DFT results

| formula | case | theory | remark | result |
|---|---|---|---|---|
| zirconium disilicide (010)/neodymium oxyselenide (01-11) interface | - | r2SCAN+rVV10 with HSE06 band edges | this method failed a lab check: a barrier's change between two metals on one substrate; 4f levels left out | Schottky barrier to the conduction band 0.44 eV; Schottky barrier to the valence band 2.54 eV |
| film of magnesium germanium arsenide (110) on magnesium silicon arsenide (110) | - | r2SCAN+rVV10 | - | work of separation W_sep 1.66 J/m2; shortest interfacial contact distance 2.35 Å; interfacial dipole 0.01 eV |
| film of tetragonal barium titanate (110) on V2MoO8(010) | - | r2SCAN+rVV10 | - | shortest interfacial contact distance 1.77 Å; interfacial dipole -1.45 eV |
| titanium phosphide/zinc oxide (10-10) contact | - | DFT-r2SCAN | - | interfacial energy -0.97 J/m2 |
| GaSe on MoSSe | - | r2SCAN+rVV10 with HSE06 band edges | this method failed a lab check: barrier for holes | band offset VBM(bottom layer) − VBM(top layer) 0.755 eV |
| rhodium(111) in contact with hafnium disilicide (101) | - | r2SCAN+rVV10 | this method failed its lab check | ideal work of separation 4.61 J/m2; adhesion work (no more than twice the surface energy of the metal) 4.61 J/m2; equilibrium wetting angle θ_eq 43 deg |
| film of chromium(111) on magnesium stannide (111) | - | r2SCAN+rVV10 | this method failed a lab check: work of separation | ideal work of separation 2.02 J/m2 |
| a-Hf0.9B0.1O1.95/silicon stack | - | dielectric-dependent PBE0 | a learned potential made the glass; this method failed its lab check | theoretical band gap of the dielectric 6.269 eV |
| a-ZrO2 with a Ru3Al overlayer | - | r2SCAN with HSE06 band edges | a learned potential made the glass; doubtful | Schottky barrier to the valence band 3.702 eV |
| calcium iodide (0001) on neodymium oxide (0001) | - | r2SCAN+rVV10 with HSE06 band edges | 4f levels left out | band offset VBM(film) − VBM(substrate) -0.31 eV; band offset CBM(film) − CBM(substrate) -1.31 eV |
| I41/a ZrGeO4(001) on R-3c Cr2O3(10-11) | - | r2SCAN+rVV10 | - | ideal work of separation 1.81 J/m2; shortest interfacial contact distance 1.92 Å; interfacial dipole -0.01 eV |
| a-HfSiO4 with a crystalline rhodium overlayer | - | r2SCAN with HSE06 band edges | a learned potential made the glass; doubtful | Schottky barrier to the valence band 3.752 eV |
| P6/mmm VB2(10-12) on P-4m2 HgCdTe2(001) [zincblende (100)] | - | r2SCAN+rVV10 | - | shortest interfacial contact distance 2.55 Å; interfacial dipole -0.53 eV |
| a-HfO2 with a RhRu overlayer | - | r2SCAN with HSE06 band edges | a learned potential made the glass; doubtful | Schottky barrier to the valence band 3.362 eV |
| Si in place of Ge at the interface of GaAs on Ge(001) | 1.55×10¹⁴ per cm² | DFT-r2SCAN | - | solute segregation energy ΔE_seg referenced to a bulk-like site in Ge -0.07 eV; change in the band discontinuities (GaAs minus germanium) -0.03 eV |
| Al0.8125Ga0.1875N/Al0.5Ga0.5N on GaN(0001) | - | HSE06 + SOC | - | band offset CBM(second layer) − CBM(first layer) -0.415 eV; theoretical band gap E_g of the first layer 4.669 eV; theoretical band gap E_g of the second layer 4.121 eV |